With r2SCAN, we obtain for substitutional Al on the Co site at the CSL interface of B20-type CoSi(001) against O-terminated α-quartz SiO$_{2}$(0001) (one solute atom per 1.54 nm², matched at 8:7 surface cells, rotated by 0°, SiO2 strained by 2.9% and 1.8%) (remark: not checked against measurements; an idealized interface, with no sites tried inside the SiO2; the partner has distorted; the host has moments that may be an artifact; the interface was relaxed in a higher electronic state) a segregation energy at the most stable site, relative to a substitutional site in bulk CoSi (negative = favorable segregation) of -2.44 eV.
Calculations on Co substituting for Si at the coincidence interface of B20 CoSi(001) with Ru(0001) (one antisite atom per 0.96 nm², matched at 5:15 surface cells, rotated by 11.6°, Ru strained by 2.5% and -1.4%) with PBEsol (remark: not checked against measurements; an idealized interface, with no sites tried inside the Ru; the interface was relaxed in a higher electronic state) yield a segregation energy at the most stable site, relative to a substitutional site in bulk CoSi (negative = favorable segregation) of -0.52 eV.
With r2SCAN, we obtain for Co substituting for Si at the coincidence interface of B20 CoSi(001) with TiN(001) (substituting on the most open Si site, one antisite atom per 0.77 nm², matched at 4:9 surface cells, rotated by 0°, TiN strained by -2.4% and -2.4%) (remark: not checked against measurements; an idealized interface, with no sites tried inside the TiN; the host has moments that may be an artifact; the interface was relaxed in a higher electronic state) a segregation energy E$_{seg}$ (zero: solute substituting in bulk CoSi, negative: bound) of -0.49 eV.
Calculations on Cl substituting for Si at the coincidence interface of B20 CoSi(001) with bcc Ta(110) (substituting for Si 0.7 Å from the interface plane, one solute atom per 1.15 nm², matched at 6:15 surface cells, rotated by 1°, Ta strained by 2.7% and -3.2%) with r2SCAN (remark: not checked against measurements; an idealized interface, with no sites tried inside the Ta; the host has moments that may be an artifact; the interface was relaxed in a higher electronic state) yield a segregation energy E$_{seg}$ (zero: solute substituting in bulk CoSi, negative: bound) of -2.38 eV.
With r2SCAN+rVV10, we obtain for Cl substituting for Co at the coincidence interface of B20 CoSi(001) with two sheets of graphene (one solute atom per 0.77 nm², matched at 4:15 surface cells, rotated by 15°, graphene strained by 0.8% and -3%) (remark: not checked against measurements; an idealized interface, with no sites tried inside the graphene; may not be fully relaxed; the host has moments that may be an artifact; the interface was relaxed in a higher electronic state; the solute relaxes over 1 Å off that site) a segregation energy at the most stable site, relative to a substitutional site in bulk CoSi (negative = favorable segregation) of -6.12 eV.